Simulation summary

amorphous Ga-Zn oxide (Ga:Zn = 1:2), O atom (bonded to 1 Ga and 2 Zn; 3.50 Å from the defect) at an O vacancy (charge 0; the missing O was bonded to 1 Ga and 3 Zn; nearest metals Zn at 1.7 Å, Zn at 1.8 Å, Zn at 1.9 Å, Ga at 3.0 Å and Zn at 3.2 Å) / r2SCAN (remark: not checked against measurements; a learned potential made the glass; includes a lasting rearrangement of the glass; with the core hole its sign may differ) / initial-state O 1s binding-energy shift (relative to its element's mean in the defect-free film) -0.91 eV / initial-state O 1s binding-energy shift (relative to the same atom without the defect) -0.34 eV
non-crystalline Ga-Zn oxide of metal composition Ga:Zn = 2:1, O atom (bonded to 2 Ga and 1 Zn; to 3 Ga and 1 Zn without the defect; 1.94 Å from the defect) at an O vacancy (charge +2; the missing O was bonded to 2 Ga and 1 Zn; nearest metals Zn at 1.7 Å, Ga at 2.2 Å, Ga at 2.6 Å, Ga at 3.1 Å and Zn at 3.1 Å) / r2SCAN (remark: not checked against measurements; a learned potential made the glass; includes a lasting rearrangement of the glass; without the cell's charged background, about 0.2 eV higher per unit of positive charge; with the core hole its sign may differ) / initial-state O 1s binding-energy shift (relative to its element's mean in the defect-free film) -0.24 eV / initial-state O 1s binding-energy shift (relative to the same atom without the defect) -0.02 eV
non-crystalline In-Zn oxide of metal composition In:Zn = 1:2, O atom (bonded to 4 Zn; 1.80 Å from the defect) at interstitial H (charge -1; as a hydroxyl; nearest metals Zn at 2.2 Å, Zn at 2.2 Å, Zn at 2.6 Å, In at 2.7 Å and In at 2.9 Å) / r2SCAN (remark: not checked against measurements; a learned potential made the glass; it may ionize in a larger cell; metals trap two of the electrons, and in HSE06 such forms are almost never as stable as charge +1; without the cell's charged background, about 0.2 eV higher per unit of positive charge; with the core hole its sign may differ) / initial-state O 1s binding-energy shift (relative to its element's mean in the defect-free film) 0.36 eV / initial-state O 1s binding-energy shift (relative to the same atom without the defect) 0.54 eV
amorphous In-Zn oxide (In:Zn = 2:1), O atom (bonded to 3 In; 1.73 Å from the defect) at interstitial H (charge +1; as a hydroxyl; nearest metals In at 2.6 Å, In at 2.7 Å, In at 3.0 Å, In at 3.1 Å and In at 3.1 Å) / r2SCAN (remark: not checked against measurements; a learned potential made the glass; includes a lasting rearrangement of the glass; without the cell's charged background, about 0.2 eV higher per unit of positive charge; with the core hole its sign may differ) / initial-state O 1s binding-energy shift (relative to its element's mean in the defect-free film) -0.10 eV / initial-state O 1s binding-energy shift (relative to the same atom without the defect) 0.29 eV
amorphous In-Ga-Zn-O (In:Ga:Zn = 1:4:1), O atom (bonded to 3 Ga; 3.65 Å from the defect) (the higher in shift of 2 such) at an O vacancy holding two H (charge +2; as one H on metal and a hydroxyl; the missing O was bonded to 2 Ga and 1 Zn; nearest metals Ga at 1.9 Å, Ga at 2.2 Å, Zn at 2.6 Å, Ga at 3.0 Å and Ga at 3.6 Å) / r2SCAN (remark: not checked against measurements; a learned potential made the glass; without the cell's charged background, about 0.2 eV higher per unit of positive charge; with the core hole its sign may differ) / initial-state O 1s binding-energy shift (relative to its element's mean in the defect-free film) 0.73 eV / initial-state O 1s binding-energy shift (relative to the same atom without the defect) 0.17 eV
non-crystalline Ga-Zn oxide of metal composition Ga:Zn = 5:1, O atom (bonded to 3 Ga; 4.00 Å from the defect) at interstitial H (charge -1; as a hydroxyl; nearest metals Ga at 2.3 Å, Ga at 2.4 Å, Ga at 2.6 Å, Zn at 2.7 Å and Ga at 3.1 Å) / r2SCAN (remark: not checked against measurements; a learned potential made the glass; metals trap two of the electrons; without the cell's charged background, about 0.2 eV higher per unit of positive charge; with the core hole its sign may differ) / initial-state O 1s binding-energy shift (relative to its element's mean in the defect-free film) 0.23 eV / initial-state O 1s binding-energy shift (relative to the same atom without the defect) -0.35 eV
amorphous In-Ga-Zn oxide (In:Ga:Zn = 5:1:6), O atom (bonded to 3 In; 2.92 Å from the defect) at an O vacancy (charge +2; the missing O was bonded to 3 In and 1 Ga; nearest metals In at 2.4 Å, In at 2.5 Å, Ga at 2.6 Å, In at 2.8 Å and Zn at 3.4 Å) / r2SCAN (remark: not checked against measurements; a learned potential made the glass; without the cell's charged background, about 0.2 eV higher per unit of positive charge; with the core hole its sign may differ) / initial-state O 1s binding-energy shift (relative to its element's mean in the defect-free film) -0.36 eV / initial-state O 1s binding-energy shift (relative to the same atom without the defect) 0.29 eV
InGaZnO4 in a low-density amorphous state at 4.75 g/cm³, O atom (bonded to 2 In and 2 Zn; 3.70 Å from the defect) at interstitial H (charge +1; as a hydroxyl; nearest metals Ga at 2.4 Å, Zn at 2.6 Å, In at 2.7 Å, Ga at 3.2 Å and Zn at 3.3 Å) / r2SCAN (remark: not checked against measurements; a learned potential made the glass; includes a lasting rearrangement of the glass; without the cell's charged background, about 0.2 eV higher per unit of positive charge; with the core hole its sign may differ) / initial-state O 1s binding-energy shift (relative to its element's mean in the defect-free film) 0.28 eV / initial-state O 1s binding-energy shift (relative to the same atom without the defect) -0.01 eV
amorphous In-Ga-Zn-O (In:Ga:Zn = 2:1:3), O atom (bonded to 1 In, 1 Ga and 2 Zn; 2.76 Å from the defect) at interstitial H (charge -1; as H on metal; nearest metals Zn at 1.6 Å, In at 1.9 Å, Zn at 2.4 Å, Zn at 2.5 Å and Ga at 2.9 Å) / r2SCAN (remark: not checked against measurements; a learned potential made the glass; usually not the lowest form at this charge; without the cell's charged background, about 0.2 eV higher per unit of positive charge; with the core hole its sign may differ) / initial-state O 1s binding-energy shift (relative to its element's mean in the defect-free film) 0.65 eV / initial-state O 1s binding-energy shift (relative to the same atom without the defect) 0.01 eV
amorphous In-Zn oxide (In:Zn = 5:1), O atom (bonded to 3 In; 3.46 Å from the defect) at interstitial H (charge -1; as a hydroxyl; nearest metals Zn at 2.3 Å, Zn at 2.6 Å, In at 2.7 Å, In at 2.7 Å and In at 3.0 Å) / r2SCAN (remark: not checked against measurements; a learned potential made the glass; it may ionize in a larger cell; metals trap two of the electrons, and in HSE06 such forms are almost never as stable as charge +1; includes a lasting rearrangement of the glass; without the cell's charged background, about 0.2 eV higher per unit of positive charge; with the core hole its sign may differ) / initial-state O 1s binding-energy shift (relative to its element's mean in the defect-free film) 0.11 eV / initial-state O 1s binding-energy shift (relative to the same atom without the defect) 0.04 eV
non-crystalline In-Ga oxide of metal composition In:Ga = 3:1, O atom (bonded to 4 In; 3.90 Å from the defect) at an O vacancy (charge +2; the missing O was bonded to 4 In; nearest metals In at 2.5 Å, In at 2.6 Å, In at 2.7 Å, In at 2.8 Å and Ga at 2.9 Å) / r2SCAN (remark: not checked against measurements; a learned potential made the glass; without the cell's charged background, about 0.2 eV higher per unit of positive charge; with the core hole its sign may differ) / initial-state O 1s binding-energy shift (relative to its element's mean in the defect-free film) 0.20 eV / initial-state O 1s binding-energy shift (relative to the same atom without the defect) -0.07 eV
non-crystalline In-Ga oxide of metal composition In:Ga = 1:5, O atom (bonded to 3 Ga; 2.89 Å from the defect) at an O vacancy holding two H (charge +2; as one H on metal and a hydroxyl; the missing O was bonded to 1 In and 2 Ga; nearest metals Ga at 1.8 Å, Ga at 1.9 Å, In at 2.3 Å, Ga at 3.1 Å and Ga at 3.3 Å) / r2SCAN (remark: not checked against measurements; a learned potential made the glass; without the cell's charged background, about 0.2 eV higher per unit of positive charge; with the core hole its sign may differ) / initial-state O 1s binding-energy shift (relative to its element's mean in the defect-free film) 0.24 eV / initial-state O 1s binding-energy shift (relative to the same atom without the defect) 0.17 eV
non-crystalline Ga-Zn oxide of metal composition Ga:Zn = 1:1, O atom (bonded to 3 Ga; 3.00 Å from the defect) at an O vacancy (charge 0; the missing O was bonded to 2 Ga and 1 Zn; nearest metals Ga at 1.5 Å, Ga at 1.6 Å, Zn at 2.3 Å, Zn at 3.3 Å and Ga at 3.6 Å) / r2SCAN (remark: not checked against measurements; a learned potential made the glass; with the core hole its sign may differ) / initial-state O 1s binding-energy shift (relative to its element's mean in the defect-free film) 0.34 eV / initial-state O 1s binding-energy shift (relative to the same atom without the defect) -0.29 eV